Calculated properties

formula & symmetry & system & theory & remark & result \\
\hline
Ta3Ti & Cmmm & - & RPBE & - & DOS within ~0.4 eV of E_F 1.544 states/eV per atom \\
ordered Zr0.5Ti0.5Se2 & P-3m1 & superlattice with 1/1 periodicity & LDA & - & DOS within ~0.4 eV of E_F 0.287 states/eV per atom \\
CoPtNi4Cu2 & P3m1 & superlattice with 2/2 periodicity & PBE & - & DOS within ~0.4 eV of E_F 1.188 states/eV per atom; spin polarization ratio near the Fermi energy -63.61 %; largest single-site spin moment (m_max) 1.794 Bohr magnetons \\
MoGeSi & Cmcm & - & PBE & - & DOS within ~0.4 eV of E_F 0.169 states/eV per atom \\
ErSc & P-6m2 & - & PBEsol & - & DOS within ~0.4 eV of E_F 4.191 states/eV per atom; spin polarization ratio near the Fermi energy -65.96 %; largest single-site spin moment (m_max) 2.394 Bohr magnetons \\
PdIr & P-6m2 & superlattice with 3/3 periodicity & PBE & - & DOS within ~0.4 eV of E_F 1.511 states/eV per atom \\
FeNiB2 & Amm2 & - & PBE & - & DOS within ~0.4 eV of E_F 0.413 states/eV per atom; spin polarization ratio near the Fermi energy -1.52 %; largest single-site spin moment (m_max) 1.107 Bohr magnetons \\
CdSnNP & P3m1 & - & PBE & - & DOS within ~0.4 eV of E_F 0.456 states/eV per atom \\
YNiIr & Pma2 & superlattice with 2/2 periodicity & PBE & - & DOS within ~0.4 eV of E_F 0.766 states/eV per atom \\
NaCl-type AlAs & - & - & PBEsol & - & DOS within ~0.4 eV of E_F 0.388 states/eV per atom \\
Pd2Cu2InSnBi2 & P3m1 & superlattice with 2/2 periodicity & optB88-vdW & - & DOS within ~0.4 eV of E_F 0.422 states/eV per atom \\
Co4Mn2TiSb & P4/mmm & 1 + 1 superlattice & PW91 & - & DOS within ~0.4 eV of E_F 0.420 states/eV per atom; spin polarization ratio near the Fermi energy 29.64 %; largest single-site spin moment (m_max) 3.363 Bohr magnetons \\
TaNbC2 & Pmm2 & - & r²SCAN & - & DOS within ~0.4 eV of E_F 0.716 states/eV per atom \\
TaSnSe2S2 & P2/m & superlattice with 2/2 periodicity & PBE+D3(BJ) & - & DOS within ~0.4 eV of E_F 0.320 states/eV per atom \\
Ti2NbVCr2N6 & P-3m1 & superlattice with 2/2 periodicity & LDA & - & DOS within ~0.4 eV of E_F 0.651 states/eV per atom; spin polarization ratio near the Fermi energy 17.17 %; largest single-site spin moment (m_max) 1.830 Bohr magnetons \\
Ir2Au3 & Immm & - & r²SCAN & - & DOS within ~0.4 eV of E_F 1.102 states/eV per atom \\
WGeSi & I4mm & - & r²SCAN & - & DOS within ~0.4 eV of E_F 0.152 states/eV per atom \\
RuIrCo & P3m1 & - & LDA & - & DOS within ~0.4 eV of E_F 1.284 states/eV per atom; spin polarization ratio near the Fermi energy -3.11 %; largest single-site spin moment (m_max) 0.841 Bohr magnetons \\
WSiC2 & P6_3mc & - & PBE & - & DOS within ~0.4 eV of E_F 0.452 states/eV per atom \\
Li2Ag4SnGe & P4/mmm & superlattice with 1/1 periodicity & PBEsol & - & DOS within ~0.4 eV of E_F 0.230 states/eV per atom \\
C15 CaAl2 & - & - & r2SCAN+rVV10 & - & DOS within ~0.4 eV of E_F 0.444 states/eV per atom \\
MnAlSi & P4/nmm & - & BLYP & - & DOS within ~0.4 eV of E_F 0.528 states/eV per atom; spin polarization ratio near the Fermi energy -44.76 %; largest single-site spin moment (m_max) 1.539 Bohr magnetons \\
delta2-MoN & - & - & PBE & - & DOS within ~0.4 eV of E_F 0.491 states/eV per atom \\
HfVO4 & Cmmm & 1 + 1 superlattice & PBE & doubtful & DOS within ~0.4 eV of E_F 0.404 states/eV per atom; spin polarization ratio near the Fermi energy 99.11 % \\
ordered Ba0.5Sr0.5Al4 & P4/mmm & superlattice with 1/1 periodicity & PBEsol & - & DOS within ~0.4 eV of E_F 0.277 states/eV per atom \\
HfVRe & Imma & - & MS2 & - & DOS within ~0.4 eV of E_F 0.571 states/eV per atom \\
ordered Hf0.5Ti0.5Ge & Pmma & - & WC & - & DOS within ~0.4 eV of E_F 0.533 states/eV per atom \\
TaNbAsP & Pmm2 & superlattice with 1/1 periodicity & PBE & - & DOS within ~0.4 eV of E_F 0.246 states/eV per atom \\
ordered Ta0.5Nb0.5N & P-3m1 & - & PBE & - & DOS within ~0.4 eV of E_F 0.193 states/eV per atom \\
BaNi2AsP & Cmmm & 1 + 1 superlattice & revPBE & - & DOS within ~0.4 eV of E_F 0.690 states/eV per atom \\
SiMoN2 & P63/mmc & - & PBEsol & - & DOS within ~0.4 eV of E_F 0.288 states/eV per atom \\
SrEuSi4 & I-4m2 & - & r²SCAN & - & DOS within ~0.4 eV of E_F 0.932 states/eV per atom; spin polarization ratio near the Fermi energy 73.06 %; largest single-site spin moment (m_max) 6.442 Bohr magnetons \\